Calculations on the reaction CCHCHCH(C)O* → CCHCHCHO* + C* on Ru(10-11) with harmonic transition-state theory on optB88-vdW//rev-vdW-DF2 (remark: the same calculation in rev-vdW-DF2 missed its lab check on barriers) yield a decadic logarithm of the forward rate coefficient in s⁻¹ at 200 °C of 7.2, a decadic logarithm of the forward rate coefficient in s⁻¹ at 300 °C of 8.2, a decadic logarithm of the forward rate coefficient in s⁻¹ at 400 °C of 9.0 and a log10 of the reverse rate constant in s⁻¹ at 300 °C, per site at unit coverages of -1.7.
With harmonic transition-state theory on rev-vdW-DF2, we obtain for the dissociation of adsorbed BH3 into adsorbed BH2 and H on B-precovered Mo(110) (23.2 B atoms per nm²) (surface cell area 1.12 nm²) (remark: this method missed its lab check on clean surfaces' barriers) a decadic logarithm of the forward rate coefficient in s⁻¹ at 200 °C of 12.5, a decadic logarithm of the forward rate coefficient in s⁻¹ at 300 °C of 12.6, a decadic logarithm of the forward rate coefficient in s⁻¹ at 400 °C of 12.7 and a log10 of the reaction probability per gas-surface collision at 300 °C of 0.0.
Calculations on the reaction HI* + Cl* → HCl* + I* on Rh(111) with harmonic transition-state theory on optB88-vdW//rev-vdW-DF2 (remark: the same calculation in rev-vdW-DF2 missed its lab check on barriers) yield a log10 of the forward reaction rate per site in s⁻¹ at unit coverages and 200 °C of 11.8, a log10 of the forward reaction rate per site in s⁻¹ at unit coverages and 300 °C of 11.9, a log10 of the forward reaction rate per site in s⁻¹ at unit coverages and 400 °C of 11.9 and a log10 of the reverse rate constant in s⁻¹ at 300 °C, per site at unit coverages of 7.0.
With harmonic transition-state theory on r2SCAN+rVV10//rev-vdW-DF2, we obtain for the reaction Ir(CH2CHCH2)(CO)3* + O* → Ir(CH2CHCH2)(CO)2* + CO2* on the Ir(111) surface (remark: the same calculation in rev-vdW-DF2 missed its lab check on barriers; a bond is so stretched that an adsorbate may be little more than its pieces; a ligand is bound by another atom than usual; a lower path, on which other bonds change too, may exist; only an estimate, as no saddle converged; further bonds break past the saddle) a log10 of the forward reaction rate per site in s⁻¹ at unit coverages and 200 °C of 0.1, a log10 of the forward reaction rate per site in s⁻¹ at unit coverages and 300 °C of 2.3 and a log10 of the forward reaction rate per site in s⁻¹ at unit coverages and 400 °C of 3.9.